{"formula": "CoFeNi2", "sg": "P-3m1", "xc": "PBEsol+DMFT", "max. long-lived d moment (PM state) [μB]": 1.973, "largest instantaneous d-shell magnetic moment [μB]": 2.460}
{"formula": "MoTa3W3", "sg": "Cm", "xc": "PBEsol+DMFT", "max. long-lived d moment (PM state) [μB]": 0.000, "largest instantaneous d-shell magnetic moment [μB]": 1.736}
{"formula": "CoO14S2Te2Y2", "sg": "P-1", "case": "Y-site Hf (Hf(Y)), 1 of 4 replaced", "xc": "PBEsol+DMFT", "max. long-lived d moment (PM state) [μB]": 2.869, "largest instantaneous d-shell magnetic moment [μB]": 2.895}
{"formula": "Ti3C2N", "sg": "C2/m", "case": "Zr substituting for Ti (site 2 of 2), 1 in 15", "xc": "PBEsol+DMFT", "max. long-lived d moment (PM state) [μB]": 0.064, "largest instantaneous d-shell magnetic moment [μB]": 1.483}